Simulation summary

r2SCAN-D4//ωB97X-D3(BJ) run on gas-phase dissociative electron attachment e⁻ + Mo(NtBu)(NH2)2 → Mo(NH2)2⁻ + NtBu (remark: not checked against measurements; a ground state's spin is unsure) finished: thermochemical threshold Eth(0 K) = 4.04 eV
ωB97M-V//ωB97X-D3(BJ) run on gas-phase dissociative ionization e⁻ + PtHMe3 → PtMe3 + H⁺ + 2 e⁻ (remark: not checked against measurements) finished: thermochemical threshold Eth(0 K) = 15.77 eV
ωB97M-V//ωB97X-D3(BJ) run on gas-phase dissociative ionization e⁻ + RuCpCl(CO) → RuCp(CO)⁺ + Cl + 2 e⁻ (remark: not checked against measurements) finished: thermochemical threshold Eth(0 K) = 10.44 eV
ωB97M-V//ωB97X-D3(BJ) run on gas-phase dissociative electron attachment e⁻ + MoCp2(NH2)2 → MoCp2(NH2)⁻ + NH2 (remark: not checked against measurements) finished: thermochemical threshold Eth(0 K) = 1.45 eV